Crystal; Case; Theory; Remark; Mean Bader charge of the interlayer's W atoms [e]; Mean Bader charge of the interlayer's Si atoms [e]
Mo/W5Si3/Mo sandwich with bcc (110) leads and ~10 Å of melt-quenched W5Si3; lowest-energy structure of 3 small-cell samples, stack written from bottom to top, close-packed directions parallel; DFT (r2SCAN); "a learned potential made the glass; the film is partly ordered"; 0.14; -0.35